Calculated properties

With r2SCAN+rVV10, we obtain for RbAg2ReCl8 (space group P-1) a volume of 25.1 Å³ per atom.
Calculations on FeCo2Ga4 (space group I4/mmm) with r2SCAN meta-GGA yield a volume of 13.3 Å³ per atom.
Calculations on NiAs-type niobium monosulfide with r2SCAN meta-GGA yield a mean Bader charge (Nb) of 1.34 e and a mean Bader charge (S) of -1.34 e.
With r2SCAN meta-GGA, we obtain for Ca2MgPt4Al3 (space group P-4m2) a shear modulus of 29.9 GPa, a Young's modulus of 82.1 GPa, a Poisson ratio of 0.37, a density of 8.51 g/cm³, a hydrostatic bulk modulus of 106 GPa and a universal anisotropy index of 0.54.